First-principles data

| Formula | System | Theory | Remark | Standard Gibbs energy difference (products − reactants) at 25 °C [kJ mol⁻¹] |
|---|---|---|---|---|
| the aqueous conversion of [La(C6H5O2)(H2O)8]²⁺ (tricapped trigonal prismatic, singlet, ligand bound by 1 phenolic O, protonated at phenolic O) to [La(C6H5O2)(H2O)7]²⁺ (square antiprismatic, singlet, ligand bound by 1 phenolic O, protonated at phenolic O) | balanced by liquid water; ligand, in any protonation state: catecholate | PBE0-D3(BJ)/SMD//B3LYP-D4 with no outer waters | not checked against measurements | -8.0 |